{"formula": "rhombohedral SnBi3K3Te8", "sg": "R-3m", "xc": "r2SCAN+rVV10", "nearest-neighbour Sn–Te distance [Å]": 2.98, "nearest-neighbour Bi–Te distance [Å]": 3.13, "nearest-neighbour K–Te distance [Å]": 3.50}
{"formula": "monoclinic Pd2Ni3Se8", "sg": "C2/m", "xc": "r2SCAN", "nearest-neighbour Ni–Se distance [Å]": 2.39, "nearest-neighbour Pd–Se distance [Å]": 2.50}
{"formula": "trigonal FeMn2BaH8", "sg": "P-3", "xc": "r2SCAN", "nearest-neighbour Fe–H distance [Å]": 1.58, "nearest-neighbour Mn–H distance [Å]": 1.87, "nearest-neighbour Ba–H distance [Å]": 2.75}
{"formula": "monoclinic C6H6OS4", "sg": "Cc", "xc": "r2SCAN+rVV10", "nearest-neighbour C–H distance [Å]": 1.09, "nearest-neighbour C–O distance [Å]": 1.21, "C–C nearest-neighbor distance [Å]": 1.36, "nearest-neighbour C–S distance [Å]": 1.74}